First-principles data

an adatom of F on free-standing monolayer GaSe
functional: rev-vdW-DF2
remark: the same atoms are lower as another defect; not checked against measurements
binding energy of the free neutral atom to the sheet (positive if bound): 2.62 eV

bare Al(110) following iodine adsorption, 13.3 × 10¹⁴ cm⁻² I added, cell area 0.90 nm²
functional: r2SCAN+rVV10
remark: a rebuilt layer, which a real surface needn't reach
mean net atomic charge (Bader) of added I with 2 Al neighbors: -0.74 e
mean bonded I-Al interatomic distance, added I attached to 2 Al: 2.755 Å

orthorhombic CaCuIn2 [Cmcm], geometry optimized at the r²SCAN level, axis convention a < c < b
functional: HSE
Fermi velocity averaged over the Fermi surface: 9.43 ×10⁵ m/s

amorphous Si3N4 with 4.3 NH2 and 4.3 NH per nm², etch step (*N)3Si(OH) + H2O(g) → (*N)2Si(OH)2 + *NH (H2O breaking the Si-N back bond, with a neighbouring group of the surface as the proton's relay), at the Si that starts bonded to O at 1.65, N at 1.74, N at 1.75 and N at 1.77 Å, whose 1.75 Å bond breaks, 1.16 nm² cell
functional: r2SCAN+rVV10
remark: its edge-sharing tetrahedra may be unusually reactive; one patch of a glass that a learned potential made; one site of one small amorphous model; the surface is metastable, as it has a lower form
computed gap between the highest occupied and lowest unoccupied levels of the thin slab with adsorbed products, including surface states: 3.88 eV

α-cristobalite SiO2(101) surface with a single-silanol density of 4.9 nm⁻², reaction O-AlEt2* → O-AlHEt* + CH2=CH2 (β-hydride elimination; following O-H* + AlEt3 → O-AlEt2* + C2H6; the grafted Al is bonded to one O and one OH of the surface), surface supercell of 1.63 nm²
functional: r2SCAN+rVV10
bond distance of the new Al-H bond in the product state: 1.61 Å

the gas-phase reaction Ca(acnac)2 → Ca(acnac) + acnac, acnac: 4-methylamino-3-penten-2-onato
functional: r2SCAN-D4//PBE0-D3(BJ)
remark: not checked against measurements
bond dissociation enthalpy at 298 K: 453.2 kJ/mol

a-InGaZnO (In:Ga:Zn = 10:1:1), metal atom (of those within 4 Å) whose 1s level changes most at interstitial H (charge +1)
functional: HSE06 ΔSCF on r2SCAN geometries
remark: not checked against measurements; a learned potential made the glass; some sites aren't minima in HSE06; some sites include a lasting rearrangement of the glass
In 3d XPS BE shift variability between sites where the probed atom is In (1 SD, n = 10): 0.27 eV

clean MgO(100) surface, etch step SOCl2(g) → Cl (on 1 Mg) + SOCl (on 2 Mg and 1 O) (SOCl2 breaking its S-Cl bond), in-plane cell area of 1.41 nm²
functional: r2SCAN+rVV10
remark: not checked against measurements
ΔE_ads prior to reaction (< 0 when bound): -0.79 eV
relative energy of the product (separated reactants = 0): -1.47 eV